Crystal; Symmetry; Functional; Bulk modulus [GPa]
MgCu2-type SrPt₂; -; DFT-r2SCAN; 131
KY2CuS4; Cmcm; DFT-r2SCAN; 58
Ni₅B₃; I4/mcm, tetragonal; DFT-r2SCAN; 271
cubic Laves phase YIr₂; -; DFT-PBEsol; 219